Calculated properties

- Mn2Fe3Al4 (space group P-3m1), NM calculation: DFT-r2SCAN E_form 0.12 eV/atom
- Ca2DyPd3 (space group Cmmm): DFT-r2SCAN E_form -0.78 eV/atom
- SrY (space group P-3m1): DFT-r2SCAN E_form 0.13 eV/atom
- Pd13B2 (space group P-1): DFT-r2SCAN E_form -0.19 eV/atom
- Sb2AsSe2 (space group C2/m): r2SCAN+D4 E_form -0.20 eV/atom
- AlS (space group R3m): DFT-r2SCAN E_form -1.02 eV/atom
- WTe2 (space group Pmn21): r2SCAN+D4 E_form -0.12 eV/atom; vs lab value: formation enthalpy -38 kJ/mol (single crystal, 298.15 K, fluorine combustion calorimetry)
- GdSiBr (space group P-3m1): r2SCAN+rVV10 E_form -1.37 eV/atom
- BiInO4 (space group Cmmm): DFT-HSE06 E_form -1.09 eV/atom
- SrAl2Ge2 (space group P-3m1): DFT-r2SCAN E_form -0.49 eV/atom
- BaHgGeTe4 (space group Ama2): r2SCAN+rVV10 E_form -0.69 eV/atom
- MoGe2 (space group Pnma): DFT-r2SCAN E_form -0.14 eV/atom